Calculated properties

## Si(100)-(2×1) with every dimer capped by one OH and one H, the OH groups aligned on one side of the row, surface Si atom (bonded to 2 Si, and to N and F of the adsorbate; 2.9 Å below the adsorbate-free surface's top heavy atom) beside reacted NF3 (split into N (on Si) and 3 × F (on Si)), coverage 0.85 per nm²
r2SCAN ΔSCF on r2SCAN+rVV10 geometries results
remark: other products may be lower
Si 2p3/2 BE (vs. E_vac of the adsorbate-free surface, one-point calibration to experiment): 105.79 eV
Si 2p3/2 CLS relative to the substrate component: 2.22 eV
initial-state term of ΔEB(Si 2p3/2) relative to the substrate line: 1.76 eV
relaxation contribution to the Si 2p3/2 chemical shift with respect to the substrate peak: 0.46 eV